Relaxed structures from a DFT study of O on P's site next to interstitial H in GaP (F-43m)

They can include metastable forms, forms that only their symmetry keeps from distorting, and reference structures, such as a clean host or a free molecule. Many lattices were held, and may come from another functional. Learned potentials proposed many of the starting structures, and made any amorphous part.

A supercell with the defect (108 Ga, 1 H, 1 O and 107 P atoms, charge +2), relaxed in r2SCAN:
217
Lattice="0 0 16.3558 0 16.3559 0 -16.3559 0 0" pbc="T T T"
Ga -10.912 0.006 0.007
Ga -13.621 2.73 0.002
Ga -8.141 2.687 0.003
Ga -2.731 2.763 0.006
Ga -10.891 5.442 -0.001
Ga -16.351 5.461 0.002
Ga -5.455 5.457 0.005
Ga -13.639 8.19 -0.001
Ga -8.176 8.173 0.002
Ga -2.719 8.169 0.008
Ga -10.909 10.905 0.002
Ga -5.429 10.87 0.013
Ga -0.038 10.94 0.004
Ga -13.623 13.626 0.006
Ga -8.212 13.652 0.012
Ga -16.318 16.349 0.007
Ga -2.753 13.673 0.131
Ga -5.407 16.327 0.13
P -14.986 1.372 1.367
P -9.535 1.357 1.361
P -4.043 1.37 1.387
P -12.262 4.091 1.362
P -6.808 4.08 1.358
P -1.353 4.095 1.367
P -14.99 6.82 1.362
P -9.539 6.813 1.361
P -4.089 6.814 1.364
P -12.269 9.543 1.361
P -6.819 9.541 1.366
P -1.368 9.547 1.362
P -15.001 12.274 1.359
P -9.54 12.263 1.365
P -4.112 12.254 1.4
P -12.267 14.993 1.364
P -6.827 14.968 1.4
P -1.355 15.038 1.388
Ga -13.626 0.001 2.729
Ga -8.193 0.008 2.746
Ga -16.349 2.733 2.733
Ga -10.9 2.729 2.724
Ga -5.456 2.73 2.733
Ga -8.179 5.447 2.722
Ga -13.626 5.456 2.724
Ga -2.725 5.456 2.728
Ga -16.353 8.181 2.724
Ga -10.907 8.175 2.724
Ga -5.451 8.175 2.728
Ga -13.634 10.902 2.723
Ga -8.182 10.9 2.733
Ga -2.718 10.888 2.747
Ga -16.351 13.624 2.735
Ga -10.907 13.63 2.728
Ga -2.707 0.018 2.782
Ga -5.468 13.613 2.775
P -12.263 1.365 4.085
P -6.814 1.363 4.09
P -1.345 1.381 4.115
P -14.987 4.095 4.089
P -9.54 4.089 4.086
P -4.084 4.087 4.086
P -12.266 6.816 4.089
P -6.816 6.81 4.082
P -1.361 6.818 4.085
P -14.993 9.541 4.087
P -9.545 9.536 4.087
P -4.093 9.534 4.094
P -12.271 12.266 4.083
P -6.83 12.252 4.114
P -1.363 12.268 4.092
P -14.994 14.997 4.086
P -9.547 14.988 4.094
P -4.089 14.993 4.1
Ga -13.623 2.731 5.449
Ga -5.453 5.45 5.446
Ga -16.351 5.459 5.449
Ga -8.183 8.17 5.447
Ga -10.912 10.899 5.447
Ga -13.632 13.627 5.447
Ga -16.341 0.003 5.461
Ga -10.907 0.002 5.452
Ga -5.454 0.003 5.455
Ga -8.18 2.73 5.45
Ga -2.722 2.741 5.461
Ga -10.904 5.452 5.45
Ga -13.629 8.178 5.451
Ga -2.723 8.175 5.453
Ga -16.352 10.901 5.452
Ga -5.455 10.889 5.461
Ga -8.192 13.626 5.461
Ga -2.723 13.627 5.456
P -14.981 1.369 6.818
P -9.543 1.367 6.81
P -4.089 1.37 6.809
P -12.264 4.091 6.815
P -6.817 4.091 6.811
P -1.358 4.101 6.818
P -14.991 6.818 6.815
P -9.542 6.812 6.815
P -4.088 6.809 6.808
P -12.27 9.54 6.815
P -6.821 9.527 6.815
P -1.36 9.54 6.811
P -14.991 12.265 6.812
P -9.554 12.261 6.815
P -4.088 12.26 6.809
P -12.274 14.994 6.808
P -6.822 14.994 6.809
P -1.356 14.993 6.81
Ga -13.619 0.007 8.176
Ga -8.182 0.004 8.166
Ga -2.714 0.012 8.153
Ga -16.343 2.739 8.169
Ga -10.902 2.729 8.176
Ga -5.453 2.731 8.167
Ga -13.627 5.455 8.175
Ga -8.18 5.45 8.176
Ga -2.719 5.463 8.176
Ga -16.353 8.18 8.177
Ga -10.908 8.174 8.175
Ga -5.46 8.159 8.168
Ga -13.632 10.901 8.177
Ga -8.193 10.888 8.165
Ga -2.723 10.9 8.167
Ga -16.351 13.629 8.168
Ga -10.923 13.622 8.168
Ga -5.464 13.618 8.151
P -12.259 1.366 9.545
P -6.821 1.37 9.531
P -1.358 1.369 9.528
P -14.988 4.095 9.542
P -9.539 4.087 9.543
P -4.096 4.1 9.53
P -12.267 6.815 9.542
P -6.817 6.806 9.545
P -1.361 6.823 9.545
P -14.995 9.543 9.544
P -9.547 9.535 9.542
P -4.08 9.521 9.519
P -12.276 12.266 9.546
P -6.823 12.259 9.521
P -1.357 12.262 9.533
P -14.983 14.986 9.531
P -9.562 15.003 9.518
P -4.09 14.993 9.499
Ga -5.473 10.857 10.848
Ga -8.226 13.61 10.848
Ga -2.735 13.641 10.843
Ga -5.442 16.348 10.841
Ga -16.324 0.019 10.868
Ga -10.904 0.002 10.908
Ga -13.62 2.735 10.899
Ga -8.179 2.728 10.906
Ga -2.707 2.759 10.867
Ga -5.453 5.45 10.909
Ga -16.347 5.463 10.899
Ga -10.904 5.452 10.902
Ga -13.63 8.178 10.902
Ga -8.188 8.166 10.899
Ga -2.724 8.179 10.909
Ga -10.916 10.894 10.899
Ga 0.001 10.903 10.907
Ga -13.633 13.629 10.91
P -4.121 1.382 12.236
P -4.057 12.229 12.214
P -6.854 15.027 12.213
P -1.344 14.961 12.237
P -14.985 1.366 12.263
P -9.53 1.359 12.275
P -12.26 4.09 12.271
P -6.811 4.079 12.275
P -1.36 4.097 12.263
P -14.992 6.822 12.271
P -9.541 6.808 12.272
P -4.088 6.815 12.266
P -12.274 9.541 12.272
P -6.815 9.532 12.261
P -1.367 9.552 12.276
P -15.004 12.271 12.276
P -9.55 12.267 12.261
P -12.267 14.994 12.266
Ga -5.751 13.333 13.279
Ga -2.464 0.263 13.365
Ga -13.619 0.006 13.627
Ga -10.898 2.727 13.633
Ga -16.322 2.76 13.613
Ga -8.178 5.446 13.634
Ga -13.62 5.462 13.626
Ga -2.72 5.463 13.627
Ga -10.908 8.174 13.627
Ga -5.457 8.166 13.627
Ga 0.001 8.184 13.633
Ga -13.636 10.904 13.634
Ga -8.209 10.873 13.607
Ga -10.916 13.625 13.627
Ga -8.192 0.001 13.656
Ga -5.453 2.738 13.655
Ga -2.726 10.891 13.658
Ga -16.344 13.63 13.656
P -6.734 1.282 15.005
P -12.264 1.366 14.992
P -1.339 1.386 15.023
P -14.981 4.101 14.999
P -9.514 4.062 14.999
P -4.086 4.102 14.992
P -12.264 6.818 14.999
P -6.816 6.812 14.993
P -1.359 6.817 14.993
P -9.545 9.536 15.001
P -4.089 9.525 14.993
P -15.019 9.567 14.999
P -12.269 12.265 14.993
P -6.819 12.261 15.021
P -1.443 12.347 15.005
P -14.979 14.996 14.993
P -9.556 14.992 14.992
H -4.89 14.188 15.529
O -4.205 14.873 15.653
